Simulation summary

* La6GaFeO2 [Fm-3m]: DFT-PBEsol (remark: not the ground state) density of states within about 0.4 eV of the Fermi level 1.052 states/eV per atom, spin polarisation near the Fermi level -20.40 %, shear modulus (Hill average) 31.96 GPa, Young's modulus (Hill average) 83.61 GPa, highest zone-centre vibration of the computed cell 385.8 cm⁻¹, largest spin moment on one atom 3.155 μB